Computed values

DFT (r2SCAN) predicts that CaAlSi4N7 (space group P63mc) has a ΔHf of -1.35 eV/atom.